Computed values

r2SCAN+rVV10 predicts that one Br atom on free-standing monolayer h-BN with a single B vacancy (where it lands) has an absolute height relative to the sheet midplane of 2.06 Å, an AIM atomic charge q(Br) of 0.16 e, a magnetic moment in the PAW sphere of Br of 0.00 μB, a shortest distance between the guest Br and the N atoms of the sheet of 1.88 Å, a maximum atomic displacement Δr_max within the membrane of 0.80 Å and a total spin magnetic moment of 0.00 μ_B.
ωB97M-V//ωB97X-D3(BJ) gives the gas-phase ion-pair formation e⁻ + AlHPh → AlH⁺ + Ph⁻ + e⁻ (remark: not checked against measurements) a 0 K thermochemical limit for the reaction of 9.35 eV.
r2SCAN with semicore states gives an O atom (bonded to 1 In, 1 Ga and 1 Zn at 1.79 to 2.08 Å) in amorphous phase of In-Ga-Zn-O with 2:2:1 cation stoichiometry (non-defective cell, melt-quench realization 1) (remark: such values missed their lab check; a learned potential made the glass) a ¹⁷O quadrupole coupling C_Q (eQV_zz/h) of 5.23 MHz.
r2SCAN on r2SCAN+rVV10 geometries gives a C atom (in CH3; bonded to 3 H, and to Al and 2 Ni of the surface) of reacted InMe3 (split into C2H6In (on Al and Ni) and CH3 (on Al and Ni)) on bare NiAl(110) (coverage 1.08 per nm²) (remark: other products may be lower) a Bader charge on C in the ground state of -0.65 e, a Bader charge on C in the core-hole state, including the charge of the hole of -1.34 e and an adsorbate's uptake of Bader electrons in response to core ionisation (overstates the charge transfer) of 0.57.
LAK on r2SCAN geometries predicts that a Zn atom (bonded to 4 O; 3.75 Å from the defect) at interstitial H (charge -1; as H on metal; nearest metals In at 1.9 Å, In at 1.9 Å, Zn at 2.9 Å, Ga at 3.1 Å and Zn at 3.7 Å) in a-InGaZnO4 (cooling rate 270 K/ps) (remark: such values missed their lab check; a learned potential made the glass; usually not the lowest form at this charge) has a ⁶⁷Zn quadrupolar coupling constant C_Q of 25.8 MHz.
harmonic transition-state theory on r2SCAN+rVV10//rev-vdW-DF2 gives the reaction C2H6* → 2 CH3* on Al/Co-terminated CoAl(110) (remark: the same calculation in rev-vdW-DF2 missed its lab check on barriers; only an estimate, as no saddle converged; the slab's lower magnetic state isn't used) a log10 k_fwd (s⁻¹) at 200 °C of -11.7, a log10 k_fwd (s⁻¹) at 300 °C of -7.7, a log10 k_fwd (s⁻¹) at 400 °C of -4.9, a log10(k_rev/s⁻¹) at 300 °C, per site at unit coverages of -11.4 and a base-10 logarithm of the reactive sticking coefficient at 300 °C of -19.6.
r2SCAN with half a core hole gives an O atom (neighbours Zn at 2.02 Å (which has 4 O), Zn at 2.04 Å (4 O), In at 2.13 Å (5 O), In at 2.57 Å (6 O), In at 2.62 Å (5 O); 1.77 Å from the defect) at an O vacancy (charge +2; the missing O was bonded to 3 In and 1 Zn; nearest metals In at 2.0 Å, In at 2.2 Å, In at 2.6 Å, Zn at 2.8 Å and Zn at 2.9 Å) in a-InZnO (In:Zn = 1:3) (smeared by 1 eV, energy axis anchored to the peak position measured for ZnO) (remark: not checked against measurements; a learned potential made the glass; includes a lasting rearrangement of the glass) an O K-edge absorption cross section at the 1st of 4 peaks of 1.17 Mb, an O K-edge XAS intensity at the top of peak 2 of 4 (as a cross section) of 0.86 Mb, an O K-edge XANES peak cross-section (peak 3 of 4) of 0.51 Mb and a maximum cross-section of the 4th of 4 peaks in the O K-edge absorption spectrum of 0.50 Mb.
TASK on r2SCAN geometries gives InAs (F-43m) with C on 3.12% of the In sites (5.6×10²⁰ cm⁻³) (periodic array of neutral dopants, at the undoped r2SCAN+rVV10 lattice, no spin-orbit coupling) (remark: not checked against measurements; its carriers are neither clearly free nor bound; the conduction band edge is ill-defined) a doping-induced energy shift of the bottom level of the split CB edge manifold of -0.561 eV, a Bloch spectral weight of the lowest-lying level of the split CB edge of 61 %, a doping-induced energy shift of the second level from the bottom of the split CB edge manifold of 0.640 eV and a spectral weight of the second-lowest level formed by splitting of the conduction band edge Ec of 32 %.
ωB97M-V//ωB97X-D3(BJ) predicts that the reactant complex of the gas-phase oxidative addition Rh(acac)(CO) + N2H4 → Rh(acac)(NH2)2(CO) (singlet; acac: acetylacetonate) (remark: not checked against measurements) has a H − H(separated reactants) at 298 K of -163.7 kJ/mol.
rev-vdW-DF2 with HSE06 band edges predicts that Sn on Li's site in ferroelectric LiTaO3 (R3c) (with the pure elements as reservoirs) (remark: not checked against measurements) has a defect formation enthalpy with the Fermi energy at midgap of 1.38 eV and a most stable charge state with the Fermi level at midgap of 3 e.
ωB97M-V//ωB97X-D3(BJ) gives the gas-phase dissociation GeMe → Ge + CH3 (remark: not checked against measurements; an atom's spin-orbit lowering may be too small) a bond strength (BDE, 0 K) of 2.61 eV.
r2SCAN-D4//ωB97X-D3(BJ) predicts that gaseous AsCl3 (name: arsenic trichloride) (remark: not checked against measurements) has an IE_ad of 10.20 eV, an electron affinity E(optimized neutral) − E(optimized anion) of 1.87 eV and an anion vertical detachment energy of 3.67 eV.
r2SCAN+rVV10 predicts that a 4-atom Ag cluster on the bare MgO(100) surface (most favorable lying-down configuration) has a shortest Ag-Ag bond length in the cluster of 2.63 Å, a d_min to surface O of 2.41 Å, a cluster charge by Bader (QTAIM) partitioning of -0.23 e, a net Hirshfeld spin moment of the cluster of 0.0 μ_B and a cluster–support adhesion energy, E_adh (gas-phase cluster fixed in the adsorbed geometry as reference, positive for binding) of 1.89 eV.
r2SCAN on r2SCAN+rVV10 geometries predicts that reacted SiH2I2 (split into HI2Si (on O) and H (on Si)) on dried a-SiO2 slab with a free OH coverage of 1.4 nm⁻² and strained Si exposed at the surface (adsorbed at an areal density of 0.69/nm²) (remark: one small patch, and a learned potential made the glass; the surface is metastable, as it has a lower form; other products may be lower) has a ΔE_vac (adsorbate-covered minus adsorbate-free surface) of -0.04 eV.
r2SCAN predicts that the complex formed by a H interstitial and a substitutional S impurity at the O site in beta-gallium(III) oxide (O site (3 × Ga, 1.84–1.94 Å), q = +1) (remark: such values missed their lab check) has an initial-state O 1s core-level binding energy shift relative to the pristine crystal for an atom 1.8 Å from the defect center of 2.12 eV, an initial-state O 1s core-level binding energy shift relative to the pristine crystal for an atom 2.6 Å from the defect center of 0.34 eV, an initial-state O 1s core-level binding-energy shift relative to the perfect crystal (single atom 2.7 Å from the defect center, lower value of the 2 inequivalent sites at that distance) of 0.34 eV, an initial-state O 1s core-level binding energy shift relative to the pristine crystal for an atom 2.7 Å from the defect center (higher value of 2 inequivalent site types at that distance) of 0.48 eV, an initial-state O 1s core-level binding energy shift relative to the pristine crystal for an atom 2.8 Å from the defect center of 0.25 eV and an initial-state O 1s core-level binding energy shift relative to the pristine crystal for an atom 3.3 Å from the defect center of 0.38 eV.
r2SCAN+rVV10 gives the reaction Si-C + H2S → Si-SH + H-C of one molecule with one Si-C bond in amorphous SiCN:H dielectric whose H atomic fraction is 39% (represented by Si36N22C28H54) (at one 1.89 Å bond picked for a low transition state and for a low product, with the attacked Si bonded to 1 H, 1 N and 2 C, and the leaving C to 1 H and 3 Si at angles of 90°, 110° and 146° to the bond) (remark: the glass is a bond-switching model; rough, as the saddle's unstable mode wasn't resolved) a transition-state ΔZPE with respect to the free molecule and the bare glass of 0.06 eV.
r2SCAN predicts that an O atom (bonded to 4 In; 2.46 Å from the defect) at an O vacancy holding one H (charge -1; as H on metal; the missing O was bonded to 3 In and 1 Zn; nearest metals Zn at 1.8 Å, In at 1.8 Å, In at 2.2 Å, Zn at 2.9 Å and In at 3.2 Å) in a-InZnO (In:Zn = 2:1) (remark: such values missed their lab check; a learned potential made the glass; it may ionize in a larger cell; metals trap two of the electrons, and in HSE06 such forms are almost never as stable as charge +1) has a ¹⁷O quadrupole coupling C_Q (eQV_zz/h) of 2.78 MHz and an EFG tensor asymmetry of 0.48.
optB88-vdW//rev-vdW-DF2 gives SiCl2F adsorbate on TaSi2(10-12), Si-terminated (remark: the same calculation in rev-vdW-DF2 missed its lab check) a formation energy relative to HF(g), SiH4(g), HCl(g) and H2(g) of -3.78 eV.
r2SCAN predicts that As on N's site next to a vacancy of N in beta-Si3N4 (P63/m) (in the lowest form on its migration path) (remark: not checked against measurements) has a relaxation volume for q = +1, EF at the VBM of 11.3 Å3 and a relaxation volume for q = +1, EF at the CBM of 13.7 Å3.
r2SCAN ΔSCF on r2SCAN+rVV10 geometries gives a C atom (in C9H24NO3Si, which has no bond to the surface; bonded to 2 H, C and Si) of reacted (3-aminopropyl)triethoxysilane (turned into C9H24NO3Si (with H from the slab, with no bond to the surface)) on (0001) surface of ruthenium with every fcc hollow occupied by one hydrogen atom (adsorbed at an areal density of 0.63/nm²) (remark: its lab check passed, but had no case like this; other products may be lower; the hole is probably overscreened in this small cell) a binding energy of the C 1s photoemission line (zero at the Fermi level, calibrated using one measured line) of 285.02 eV.
r2SCAN+rVV10 gives one Mg atom on a free-standing pristine ZrS2 monolayer with the octahedral 1T structure (at the top of the penetration barrier) (remark: the spin state depends on the k-mesh) an atomic moment of magnesium by Hirshfeld analysis of 0.01 μ_B and a total magnetic moment of 2 μ_B.
r2SCAN gives Al at the metal/ceramic-type coincidence boundary joining Rh(111) to the Si-terminated (111) face of 3C-SiC (substituting at the Rh site of greatest compression, areal density one solute per 0.75 nm², 4:3 cell matching, rotation angle 30°, SiC in-plane strains of 0.7% and 0.7%) (remark: not checked against measurements; an idealized interface, with no sites tried inside the SiC) an impurity segregation energy with respect to the substitutional position in bulk Rh (negative = attractive) of -0.04 eV.
r2SCAN + SOC predicts that RbHg2 (Imma, No. 74) (r2SCAN-optimized geometry with lattice parameters a < b < c) has a (ρ₀λ)_a, constant mean free path of 21.9 ×10⁻¹⁶ Ω m², a ρλ along the b axis at constant λ of 20.3 ×10⁻¹⁶ Ω m², a ρ₀λ product along c (constant mean free path approximation) of 29.9 ×10⁻¹⁶ Ω m² and a product of bulk resistivity and electron mean free path ρ0λ (constant λ, conductivity averaged over directions) of 23.4 ×10⁻¹⁶ Ω m².
RPBE on rescaled rev-vdW-DF2 geometries predicts that one S atom filling a single Si vacancy 0.3 Å beneath the Ni/Si-terminated (111) facet of NiSi (unit cell with b < a < c) (remark: the same calculation in rev-vdW-DF2 missed its lab check on pure metals) has a S-for-Si substitutional energy with μ(S) = E(H2S, gas) − E(H2, gas) and μ(Si) = E(solid Si) per atom of -0.03 eV and a segregation energy E_seg with respect to the same type of site at a depth of 4.9 Å (negative if this site is favoured) of -1.46 eV.
HSE06 + Boltzmann transport with a constant mean free path predicts that Nb5Ga4 (P63/mcm, No. 193) (r2SCAN-relaxed structure) (remark: the same calculation in r2SCAN missed its lab check; the mean Hall coefficient's sign depends on the scattering that is assumed) has an ordinary RH (B ∥ a, B → 0, 295 K) of 8.41 ×10⁻¹⁰ m³/C, an ordinary Hall coefficient R0 in the low-field limit (T = 295 K, H ∥ c, negative for electrons) of -14.2 ×10⁻¹⁰ m³/C and a direction-averaged ordinary low-field Hall coefficient RH at 295 K (negative for electrons) of 0.877 ×10⁻¹⁰ m³/C.
r2SCAN+rVV10 gives a top Hf atom (originally bonded to 5 F and 1 O) carrying 1 Cl (the surface has 1 F fewer) on amorphous HfO2 surface with an F coverage of 6.7 nm⁻² (surface area of 1.19 nm² per cell) (remark: one patch of a glass that a learned potential made; the surface is metastable, as it has a lower form) a Bader charge of the Hf atom of 2.83 e, a Δz of the Hf atom (positive outward) of 0.11 Å, a shortest bond length between the Hf atom and the surface of 2.04 Å and a remaining surface coordination of the Hf atom, ligands excluded of 5.
r2SCAN on r2SCAN+rVV10 geometries gives a surface Ru atom (bonded to 6 Al and 4 Ru, and to 2 C and Ru of the adsorbate; 0.3 Å above the adsorbate-free surface's top heavy atom) beside reacted RuCp2 (split into C10H9Ru (on Al and Ru) and H (on Ru)) on bare RuAl(110) (coverage 1.00 per nm²) (remark: other products may be lower) a Bader charge on Ru in the ground state of -1.27 e and a Bader charge on Ru in the core-hole state, including the charge of the hole of -1.20 e.
RPBE at r2SCAN's lattice gives the complex formed by a H interstitial and a substitutional Y impurity at the Hf site in HZO (HfZrO4) (Pc, No. 7) (polar orthorhombic phase, Hf and Zr in alternate (001) planes, charge 0, C1 symmetry, local vibrational mode: the highest of 2, mainly a stretch of O-H) a harmonic vibrational wavenumber of 3495 1/cm.
ωB97M-V//ωB97X-D3(BJ) predicts that B(OH)2⁻ formation by electron attachment to gas-phase BCl(OH)2 with loss of a neutral chlorine atom (remark: not checked against measurements) has a 0 K thermochemical limit for the reaction of 4.73 eV.
rev-vdW-DF2 gives CH3C(O)CC(CH3)O adsorbed on CsCl-type RuSi(110) with Ru/Si termination a net charge of the adsorbed species by Bader analysis of -1.30 e, a work function change upon adsorption at one adsorbate per 0.97 nm² of -1.17 eV and a highest harmonic vibrational frequency of the adsorbate of 3088 1/cm.
r2SCAN-D4//ωB97X-D3(BJ) gives the gas-phase dissociation Ir(acac) → Ir + acac (acac: acetylacetonato) (remark: not checked against measurements; includes a large, rough spin-orbit shift) a bond strength (BDE, 0 K) of 3.43 eV.
r2SCAN predicts that a substitutional Sb impurity at the Ti site in anatase (titania) (charge state +1) has a mean QTAIM charge q(O) of 6 atoms 2.0 Å from the centre of the defect of -1.22 e, a mean QTAIM charge q(Ti) of 4 atoms 3.1 Å from the centre of the defect of 2.33 e, a mean QTAIM charge q(Ti) of 4 atoms 3.8 Å from the centre of the defect of 2.33 e, a net atomic charge from Bader analysis for one O atom 3.9 Å from the center of the defect of -1.16 e and a mean QTAIM charge q(O) of 2 atoms 4.8 Å from the centre of the defect of -1.16 e.